Computed values

formula  symmetry  theory  formation energy per atom [eV/atom]
Ir₂GdP₂  #154  PBE+U  -0.91